IrRh (space group Pmmn) was studied in mBEEF, where its density of states within about 0.4 eV of the Fermi level equals 1.048 states/eV per atom.